compound; space group; system; method; remark; result
Mo(110) (clean); -; "band of the bend of SiH bonded to three Mo (the lower in wavenumber of 2 such; one mode per cell) at the reacting site before the step SiH3* → SiH2* + H* (earlier: SiH4 dissociates at its bond to H), A_cell = 1.1 nm²"; PBEsol; not checked against measurements; I_IR per cell (E ⊥ surface) 1.4 km/mol
bare cubic TaN(100), distorted; -; "surface Ta atom (bonded to 5 N, and to F of the adsorbate; 0.6 Å below the adsorbate-free surface's top heavy atom; one of 3 alike) beside intact adsorbed WF6, coverage 0.65 per nm²"; r²SCAN ΔSCF on r²SCAN+rVV10 geometries; "its lab check passed, but had no case like this; the thin slab distorts; the surface is metastable, as it has a lower form; a lower magnetic state wasn't used; the slab is probably too thin, so it may be 0.4 eV off; a bond of the surface opens"; "tantalum 4f7/2 core-electron binding energy shift (ΔCEBE) from the same level in the substrate 0.11 eV; ΔBE_initial(Ta 4f7/2) vs. substrate peak -0.03 eV; Ta 4f7/2 XPS shift due to final-state effects, measured from the substrate's own peak 0.14 eV"
ordered Ga0.75Al0.25P; P-43m; O incorporated on the P sublattice, chemically ordered alloy; HSE06; "a charge may not be stable; this method missed its lab check on levels"; "zero-phonon line energy E_ZPL for capture of a hole by the defect with charge 0 1.47 eV; Franck–Condon shift for hole capture at charge 0 0.45 eV; avg. phonon energy (h⁺ capture at q = 0) 31 meV; lower bound on the electron–phonon coupling strength (Huang–Rhys S) for hole capture at defect charge 0 14.4; classical energy barrier for hole capture by multiphonon emission at charge 0 0.59 eV; emission peak energy for radiative hole capture in charge state 0 1.02 eV"
hydrogen-terminated germanium (111) with one Ge-H bond per top-layer atom; -; etch step (*Ge)SiCl3 → *GeCl + SiCl2(g) (SiCl2 leaving), 1.25 nm² slab model; HSE06-D3(BJ)//r²SCAN+rVV10 with a ωB97M-V cluster correction; r2SCAN+rVV10 missed its lab check on desorption; ΔE_r (final state: separated products) 2.20 eV
bulk GaP (F-43m) in which 3.12% of the gallium sites are occupied by aluminum (impurity density 7.7×10²⁰ cm⁻³); -; neutral dopants arranged periodically, fixed undoped r2SCAN cell, without spin-orbit interaction; r2SCAN; the same calculation in HSE06 missed its lab check; calculated E_g(doped) − E_g(undoped), taken between host-like band edges 0.005 eV
non-crystalline In–Ga–Zn oxide with [In]:[Ga]:[Zn] = 1:2:1; -; "Ga atom (neighbours O at 1.81, 1.86, 1.88 and 1.98 Å; nearest metal Ga at 2.78 Å; 2.11 Å from the defect) at an O vacancy (charge +2; the missing O was bonded to 1 In and 2 Ga; nearest metals Ga at 2.1 Å, Ga at 2.3 Å, In at 3.2 Å, In at 3.4 Å and Ga at 3.5 Å)"; r2SCAN; "such values missed their lab check; a learned potential made the glass; the structure isn't a minimum in HSE06; includes a lasting rearrangement of the glass"; "⁷¹Ga C_Q 32.9 MHz; EFG asymmetry parameter η 0.26"
hydroxylated monoclinic HfO2(001), with 7.6 bridging OH per nm²; -; loss peak (mostly the O-H stretch of hydrogen-bonded OH bonded to two Hf) in the infrared difference spectrum (after less before, reacting groups only, field normal to the surface, 20 cm-1 line width) of the step O-H* + O-MoO2Cl* → (O)2MoO2* + HCl (earlier: MoO2Cl2 binds at O-H and loses Cl as HCl), 1.1 nm² cell; r²SCAN+rVV10; "such values missed their lab check in r2SCAN+rVV10; the product may have lower forms"; ν̃_harm 3029 cm^-1
gas-phase dissociation MnCp(CO)2(OH2) → MnCp(CO)2 + H2O; -; -; r²SCAN-D4//ωB97X-D3(BJ); "not checked against measurements; a ground state's spin is unsure"; BDE(0 K) 0.71 eV
an extra C atom in amorphous Ti35Al15N50; -; in one cell, at the highest saddle of the easiest endless path, with nearby atoms N 1.41, N 1.41, Ti 2.08, Ti 2.24, Ti 2.51 Å away, without zero-point energy; r2SCAN; "not checked against measurements; the glass itself settled at a saddle, which makes this unsure; a most stable site has a host atom moved to another place, and a lower one may have been missed; for H in metallic glasses such barriers are mostly above the measured ones; a learned potential made the glass"; diffusion activation energy 3.54 eV
adsorbed SiH3(NiPr2) on bare Cu(100); -; coverage 0.99 × 10¹⁴ cm⁻², molecular state; r²SCAN+rVV10; at best metastable, as a reacted form is lower in r2SCAN+rVV10; "length of the shortest adsorbate-to-surface Si-Cu bond 2.38 Å; length of the shortest adsorbate-to-surface N-Cu bond 2.36 Å; length of the shortest adsorbate-to-surface H-Cu bond 1.59 Å; largest adsorption-induced change in Si-H bond length 0.231 Å; largest adsorption-induced change in Si-N bond length 0.085 Å; largest adsorption-induced change in C-N bond length 0.035 Å"
amorphous gallium-zinc oxide (2:1 Ga:Zn); -; "O atom (bonded to 3 Ga; 2.80 Å from the defect) at an O vacancy with one H 3.6 Å away (charge -1; as H on metal; the missing O was bonded to 2 Ga and 1 Zn; the metals nearest to the vacant site are Ga at 1.5 Å, Ga at 1.6 Å, Zn at 2.1 Å, Ga at 3.2 Å and Ga at 3.2 Å)"; LAK on r²SCAN geometries; "such values missed their lab check; a learned potential made the glass; metals trap two of the electrons; includes a lasting rearrangement of the glass"; ¹⁷O quadrupolar coupling constant C_Q 5.36 MHz
non-crystalline In–Ga–Zn oxide with [In]:[Ga]:[Zn] = 3:2:1; -; O atom (bonded to 1 In and 2 Ga at 1.84 to 2.12 Å), pristine structure from quench run 7; r2SCAN; "such values missed their lab check; a learned potential made the glass"; "¹⁷O quadrupolar coupling constant C_Q 4.48 MHz; EFG asymmetry parameter η 0.52"
transport of a substitutional Ti atom with an accompanying vacancy on the Rh sublattice along the Σ3 (111)[1-10] symmetric tilt grain boundary of CsCl-prototype RhAl; -; -; PBEsol; "not checked against measurements; a path might leave an antisite behind; not relaxed in its magnetic state"; "migration barrier along [1-10] 2.41 eV; migration barrier along [11-2] 2.41 eV; minimum migration barrier over directions, relative to the bulk value -1.40 eV; migration barrier in the easiest direction minus the bulk's, plus the segregation energy -3.25 eV"
the aqueous oxidation of the Si-H bond of Si(SiH3)F2-H (a cluster model of silicon) by H2O2 with F⁻; -; 3 further explicit waters, etchant at 1 mol/L, its parts already together, multistep oxidation; r²SCAN-D4/SMD//B3LYP-D4; this method missed its lab check; "free energy of the pre-reaction complex with respect to the isolated reactants at 25 °C 16.1 kJ/mol; first transition-state free energy with respect to infinitely separated reactants (silicon–oxygen bond formation and hydrogen transfer, 25 °C) 24.1 kJ/mol; relative Gibbs energy of the intermediate adduct (25 °C, separated reactants taken as zero) -2.5 kJ/mol; Gibbs energy of the second transition state relative to the separated reactants (Si-F forms, H-O forms, Si-H breaks, O-O breaks and H transfer, 25 °C) 7.0 kJ/mol; product-complex free energy at 25 °C, referenced to the free reactants -471.3 kJ/mol"
Al2O3/cation-terminated In0.5Ga0.5As(001); -; "Ga atom (bonded to 1 O at 1.83 Å and 2 As at 2.40 to 2.49 Å; 0.0 Å from the defect's centre; 0.8 Å into the In0.5Ga0.5As from the interface) at a Ga dangling bond (backed by two As and one O) (charge +1; 0.8 Å into the In0.5Ga0.5As from the interface) in a stack"; PBEsol ΔSCF on HSE06 geometries; "atoms' shifts narrowly missed their lab check; one small model of the interface; the alloy is an ordered stand-in"; "ΔBE(Ga 2p) vs. the interior average of defect-free In0.5Ga0.5As 0.88 eV; Ga 2p binding energy shift due to initial-state effects, relative to the line averaged over the In0.5Ga0.5As interior before the defect is introduced 0.69 eV; final-state shift ΔE_fin(Ga 2p) relative to the defect-free In0.5Ga0.5As interior mean 0.19 eV"
α-quartz SiO2(0001) with 9.7 F per nm²; -; "etch step (*O)SiF3 + H2O(g) → *OH + SiF3(OH)(g) (H2O breaking the last Si-O back bond; once the site has reacted with 1 HF), 1.44 nm² cell"; transition-state theory on HSE06-D3(BJ)//r²SCAN+rVV10 with a CCSD(T) cluster correction; r2SCAN+rVV10 missed its lab check on barriers; "log10 of the elementary-step rate per free surface site in s⁻¹ from the gas at p = 1 Torr and T = 25 °C -16.2; log10 of the elementary-step rate per free surface site in s⁻¹ from the gas at p = 1 Torr and T = 250 °C -8.6; log10 of the elementary-step rate per free surface site in s⁻¹ from the gas at p = 1 Torr and T = 600 °C -4.5; log10 of the forward rate constant (s⁻¹) at 25 °C, starting from the adsorbed reactant -10.1; log10 of the forward rate constant (s⁻¹) at 250 °C, starting from the adsorbed reactant -1.1"